{"compound": "Ca-Ag-Au-Bi compound Ca2AgAuBi2", "space_group": "#6", "method": "r2SCAN+rVV10", "mean Bader basin volume (Ca) [Å³]": 14.5, "mean Bader basin volume (Ag) [Å³]": 25.7, "mean Bader basin volume (Au) [Å³]": 29.8, "mean Bader basin volume (Bi) [Å³]": 39.0}
{"compound": "Ca-Cu-Sn compound CaCuSn2", "space_group": "#63", "method": "r2SCAN", "electrons per atom (filled shells, Cu 3d)": 9.8, "band centre from the Fermi level (filled shells, Cu 3d) [eV]": -3.50, "electrons per atom (filled shells, Sn 5s)": 1.5, "band centre from the Fermi level (filled shells, Sn 5s) [eV]": -7.65, "electrons per atom (filled shells, Sn 5p)": 3.3, "band centre from the Fermi level (filled shells, Sn 5p) [eV]": -2.94}
{"compound": "TlPbNpCl6", "space_group": "P-31c", "method": "r2SCAN+rVV10", "electron density of states mass [m_e]": 13, "effective density of conduction states at 300 K [per cm³]": 1.2e+21, "distance to the next conduction band of its spin [eV]": 0.00, "distance to the conduction bottom of the other spin [eV]": 0.63, "hole density of states mass [m_e]": 18, "effective density of valence states at 300 K [per cm³]": 1.9e+21}
{"compound": "Pd-Ag-Au compound PdAg4Au3", "space_group": "#12", "method": "r2SCAN", "shear modulus [GPa]": 30.0, "Young's modulus [GPa]": 83.6, "Poisson ratio": 0.39, "density [g/cm³]": 13.8, "hydrostatic bulk modulus [GPa]": 130, "universal anisotropy index": 0.62}
{"compound": "Hf-Co-Ir-Bi compound Hf2CoIrBi2", "space_group": "#6", "method": "r2SCAN", "electrons per atom (filled shells, Hf 5d)": 3.0, "band centre from the valence band top (filled shells, Hf 5d) [eV]": -2.33, "electrons per atom (filled shells, Co 3d)": 8.1, "band centre from the valence band top (filled shells, Co 3d) [eV]": -1.39, "electrons per atom (filled shells, Ir 5d)": 8.1, "band centre from the valence band top (filled shells, Ir 5d) [eV]": -2.93}
{"compound": "Ca-Pd-Ag compound Ca3PdAg2", "space_group": "#123", "method": "r2SCAN", "electrons per atom (filled shells, Pd 4d)": 9.7, "band centre from the Fermi level (filled shells, Pd 4d) [eV]": -2.81, "electrons per atom (filled shells, Ag 4d)": 9.9, "band centre from the Fermi level (filled shells, Ag 4d) [eV]": -5.10}
{"compound": "La14Ru3Pt6", "space_group": "P3m1", "method": "r2SCAN", "mean Bader charge (La) [e]": 1.22, "mean Bader charge (Ru) [e]": -1.74, "mean Bader charge (Pt) [e]": -1.98}
{"compound": "Ba2CuS5Te", "space_group": "#36", "method": "r2SCAN+rVV10", "mean Bader charge (Ba) [e]": 1.48, "mean Bader charge (Cu) [e]": 0.62, "mean Bader charge (Te) [e]": 1.22, "mean Bader charge (S) [e]": -0.96}